{"compound": "AsS3", "space_group": "P6", "method": "vdW-DF-cx", "area-normalized exfoliation energy [meV Å⁻²]": 15.8}
{"compound": "ClFO3Si2", "space_group": "Pmn2_1", "method": "r²SCAN+rVV10", "area-normalized exfoliation energy [meV Å⁻²]": 12.1, "isolated-layer ionization energy IE (work function if metallic) [eV]": 8.54, "isolated-layer net areal moment density m/A [μB per nm²]": 0, "computed difference between the minimum direct gap and the fundamental band gap of the freestanding monolayer [eV]": 0.00, "computed band gap shift of the free-standing single layer relative to the bulk [eV]": 0.30}
{"compound": "La2PI2", "space_group": "P-3m1", "method": "r²SCAN+rVV10", "area-normalized exfoliation energy [meV Å⁻²]": 13.3}
{"compound": "CuReO4", "space_group": "C2/c", "method": "r²SCAN+rVV10", "area-normalized exfoliation energy [meV Å⁻²]": 27.3}
{"compound": "Bi2Pb3S9Sn3", "space_group": "R3m", "method": "r²SCAN+rVV10", "area-normalized exfoliation energy [meV Å⁻²]": 17.5}
{"compound": "BaH2O4Sn2", "space_group": "P2_1/m", "method": "r²SCAN+rVV10", "area-normalized exfoliation energy [meV Å⁻²]": 33.2}
{"compound": "PoSe2", "space_group": "C2/m", "method": "r²SCAN+D4", "area-normalized exfoliation energy [meV Å⁻²]": 17.5}
{"compound": "O4SiZr", "space_group": "R-3m", "method": "r²SCAN+D4", "area-normalized exfoliation energy [meV Å⁻²]": 16.7}
{"compound": "BSTa", "space_group": "P-3m1", "method": "r²SCAN+rVV10", "area-normalized exfoliation energy [meV Å⁻²]": 23.5}
{"compound": "ClHLu", "space_group": "R-3m", "method": "vdW-DF3-opt2", "area-normalized exfoliation energy [meV Å⁻²]": 15.3, "isolated-layer ionization energy IE (work function if metallic) [eV]": 3.41, "isolated-layer net areal moment density m/A [μB per nm²]": 0, "computed band gap shift of the free-standing single layer relative to the bulk [eV]": 0.00, "ΔE_vac across an isolated layer [eV]": 0.00}
{"compound": "Li(NH3)Br", "space_group": "P21/m", "method": "r²SCAN+rVV10", "area-normalized exfoliation energy [meV Å⁻²]": 16.3, "isolated-layer ionization energy IE (work function if metallic) [eV]": 5.41, "isolated-layer net areal moment density m/A [μB per nm²]": 0, "computed difference between the minimum direct gap and the fundamental band gap of the freestanding monolayer [eV]": 0.00, "computed band gap shift of the free-standing single layer relative to the bulk [eV]": -0.16}
{"compound": "S3Se2TeW3", "space_group": "Cm", "method": "r²SCAN+rVV10", "area-normalized exfoliation energy [meV Å⁻²]": 20.2}
{"compound": "ClOY", "space_group": "R-3m", "method": "optB86b-vdW", "area-normalized exfoliation energy [meV Å⁻²]": 16.3}
{"compound": "BrCaH", "space_group": "P4/nmm", "method": "r²SCAN+rVV10", "area-normalized exfoliation energy [meV Å⁻²]": 16.9, "isolated-layer ionization energy IE (work function if metallic) [eV]": 7.11, "isolated-layer net areal moment density m/A [μB per nm²]": 0, "computed difference between the minimum direct gap and the fundamental band gap of the freestanding monolayer [eV]": 0.00, "computed band gap shift of the free-standing single layer relative to the bulk [eV]": 0.24}
{"compound": "CI2Sc2", "space_group": "R-3m", "method": "r²SCAN+rVV10", "area-normalized exfoliation energy [meV Å⁻²]": 17.6}
{"compound": "Cl4KNbO", "space_group": "C2", "method": "r²SCAN+rVV10", "area-normalized exfoliation energy [meV Å⁻²]": 12.9, "monolayer electron affinity [eV]": 5.37}